Simulation summary

Formula & Space group & Method & Shear modulus G [GPa] & E [GPa] \\
\hline
tantalum ruthenium boride (TaRuB) & Pmma, No. 51 & r2SCAN meta-GGA & 155 & 399 \\
Sc2S3-type Lu2Se3 & - & r2SCAN meta-GGA & 33 & 80 \\
SnSb4O12 & Pbcn, No. 60 & r2SCAN meta-GGA & 24 & 58 \\
titanium selenide (Ti5Se8) & C2/m, No. 12 & r2SCAN+rVV10 & 43 & 106 \\
Ge3MoO6 & C2/c & r2SCAN+rVV10 & 15 & 39 \\
CuInTeS & I212121, No. 24 & r2SCAN meta-GGA & 23 & 62 \\
magnesium mercury sulfide (Mg4HgS5) & R3m, No. 160 & r2SCAN meta-GGA & 19 & 52 \\
K3LaTe2O9 & P63/mmc & r2SCAN meta-GGA & 29 & 78 \\
indium hafnium oxide (In2HfO5) & Pnma, No. 62 & r2SCAN meta-GGA & 64 & 168 \\
scandium hafnium nitride (ScHf5N5) & R3m, No. 160 & r2SCAN meta-GGA & 162 & 396 \\
titanium aluminum silicide (Ti6AlSi) & P-6m2, No. 187 & r2SCAN meta-GGA & 43 & 117 \\
Ba4HfO6 & R-3c & r2SCAN meta-GGA & 40 & 103 \\